* Cd3ZnSe4 (I-42m): HSE06 calculated VBM–CBM gap 1.69 eV
* ZnNa2GeO4 (Pc, no. 7): HSE06 calculated VBM–CBM gap 4.56 eV
* V2TiO4 (C2/m, no. 12): HSE06 calculated VBM–CBM gap 1.16 eV
* TaCd8Hg7Se8S8 (P1, no. 1): HSE06 calculated VBM–CBM gap 0.00 eV
* PbUO4 (Pbcm): HSE06 calculated VBM–CBM gap 3.06 eV
* Sb2Te2S (R-3m, no. 166), start: HSE06: GW (G₀W₀@HSE06) calculated VBM–CBM gap 0.22 eV
* Gd3N2Se (P-3m1): HSE06 calculated VBM–CBM gap 0.00 eV
* TiNbSbO6 (P-1), start: r²SCAN: GW (G₀W₀@r²SCAN) calculated VBM–CBM gap 3.95 eV